DFT results

AgGaGeO4 (I-4, No. 82) by r2SCAN -> max. longitudinal piezo coefficient e 0.37 C/m2, largest longitudinal piezoelectric charge coefficient 7.1 pC/N, largest shear piezoelectric strain coefficient 17.0 pC/N, hydrostatic piezoelectric strain coefficient (magnitude) 0.0 pC/N, maximum g33 over all directions 103 mV m/N, maximum piezoelectric coupling k² for the thickness mode 1.9 %
Rb2Se2 (rubidium selenide) (P-62m, No. 189) by r2SCAN+rVV10 and r2SCAN -> max. longitudinal piezo coefficient e 0.03 C/m2, largest longitudinal piezoelectric charge coefficient 2.3 pC/N, largest shear piezoelectric strain coefficient 4.6 pC/N, hydrostatic piezoelectric strain coefficient (magnitude) 0.0 pC/N, maximum g33 over all directions 56.2 mV m/N, maximum piezoelectric coupling k² for the thickness mode 0.1 %
MgIn2TiO6 (magnesium indium titanium oxide) (R3, No. 146) by r2SCAN -> max. longitudinal piezo coefficient e 1.80 C/m2, largest longitudinal piezoelectric charge coefficient 8.4 pC/N, largest shear piezoelectric strain coefficient 14.7 pC/N, hydrostatic piezoelectric strain coefficient (magnitude) 7.9 pC/N, maximum g33 over all directions 50.2 mV m/N, maximum piezoelectric coupling k² for the thickness mode 8.2 %
AlVAsO6 (P4_2nm, No. 102) by r2SCAN+U and HSE06 -> max. longitudinal piezo coefficient e 0.29 C/m2, largest longitudinal piezoelectric charge coefficient 0.8 pC/N, largest shear piezoelectric strain coefficient 2.0 pC/N, hydrostatic piezoelectric strain coefficient (magnitude) 0.0 pC/N, maximum g33 over all directions 5.4 mV m/N, maximum piezoelectric coupling k² for the thickness mode 0.1 %
Sr2GdCu2GaO7 (Ima2) by r2SCAN and HSE06 -> max. longitudinal piezo coefficient e 0.64 C/m2, largest longitudinal piezoelectric charge coefficient 3.3 pC/N, largest shear piezoelectric strain coefficient 5.5 pC/N, hydrostatic piezoelectric strain coefficient (magnitude) 0.4 pC/N, maximum g33 over all directions 22.5 mV m/N, maximum piezoelectric coupling k² for the thickness mode 1.1 %
BaRuSbO6 (P312, No. 149) by r2SCAN and HSE06 -> max. longitudinal piezo coefficient e 0.37 C/m2, largest longitudinal piezoelectric charge coefficient 4.3 pC/N, largest shear piezoelectric strain coefficient 9.1 pC/N, hydrostatic piezoelectric strain coefficient (magnitude) 0.0 pC/N, maximum g33 over all directions 33.0 mV m/N, maximum piezoelectric coupling k² for the thickness mode 0.5 %
orthorhombic kappa-gallium sesquioxide by r2SCAN -> max. longitudinal piezo coefficient e 0.95 C/m2, largest longitudinal piezoelectric charge coefficient 7.1 pC/N, largest shear piezoelectric strain coefficient 15.3 pC/N, hydrostatic piezoelectric strain coefficient (magnitude) 1.1 pC/N, maximum g33 over all directions 42.5 mV m/N, maximum piezoelectric coupling k² for the thickness mode 2.0 %
half-Heusler ZrIrSb by r2SCAN -> max. longitudinal piezo coefficient e 0.29 C/m2, largest longitudinal piezoelectric charge coefficient 1.8 pC/N, largest shear piezoelectric strain coefficient 3.2 pC/N, hydrostatic piezoelectric strain coefficient (magnitude) 0.0 pC/N, maximum g33 over all directions 9.9 mV m/N, maximum piezoelectric coupling k² for the thickness mode 0.2 %
SrAl2As2O7 (R32) by r2SCAN -> max. longitudinal piezo coefficient e 0.32 C/m2, largest longitudinal piezoelectric charge coefficient 4.4 pC/N, largest shear piezoelectric strain coefficient 9.2 pC/N, hydrostatic piezoelectric strain coefficient (magnitude) 0.0 pC/N, maximum g33 over all directions 62.4 mV m/N, maximum piezoelectric coupling k² for the thickness mode 1.0 %
SnGeSi2 (I-42d, No. 122) by r2SCAN -> max. longitudinal piezo coefficient e 0.03 C/m2, largest longitudinal piezoelectric charge coefficient 0.3 pC/N, largest shear piezoelectric strain coefficient 0.6 pC/N, hydrostatic piezoelectric strain coefficient (magnitude) 0.0 pC/N, maximum g33 over all directions 2.1 mV m/N, maximum piezoelectric coupling k² for the thickness mode 0.0 %
ZnGa2SiAs4 (I-42m) by r2SCAN -> max. longitudinal piezo coefficient e 0.18 C/m2, largest longitudinal piezoelectric charge coefficient 1.5 pC/N, largest shear piezoelectric strain coefficient 3.2 pC/N, hydrostatic piezoelectric strain coefficient (magnitude) 0.0 pC/N, maximum g33 over all directions 12.8 mV m/N, maximum piezoelectric coupling k² for the thickness mode 0.2 %
PZT 75/25 (P1, No. 1) by r2SCAN -> max. longitudinal piezo coefficient e 9.84 C/m2, maximum g33 over all directions 101 mV m/N, maximum piezoelectric coupling k² for the thickness mode 57.7 %, max. thickness-shear k² 76.5 %